Ca<sub>3</sub>Pt<sub>2</sub>Zn in Pnma by r²SCAN -> mean atomic volume 23.8 A^3/atom